Simulation summary

At the r²SCAN+rVV10 level, a single V atom adsorbed on Cu(110) (remark: this method missed its lab check on barriers; the adatom is metastable, as it's lower once it enters or rearranges the surface) shows a lowest hopping diffusion barrier of 0.160 eV, a second-lowest directional hopping barrier for surface diffusion of 1.335 eV and an energy barrier for the exchange mechanism with a surface atom of 0.240 eV.